DFT results

With HSE06, we obtain for a Si atom (bonded to 1 H at 1.50 Å and 4 O at 1.65 to 1.78 Å; bonded to the added H; 5.1 Å into the amorphous SiO2 from the other interface) at interstitial H (charge -1; 6.0 Å into the amorphous SiO2 from the interface) in a stack of SiO2/Si(111) interface (remark: one small model of the interface) a net charge on Si from ground-state IAO population analysis of 1.55 e.